DFT results

Calculations on Pd6La5 (Cmmm) with r2SCAN yield an average partial charge on lanthanum by Bader partitioning of 1.43 e and an average partial charge on palladium by Bader partitioning of -1.19 e.
With HSE06, we obtain for OsAg2BaBr8 (P-1) a theoretical smallest direct band-gap energy Eg,dir of 1.38 eV.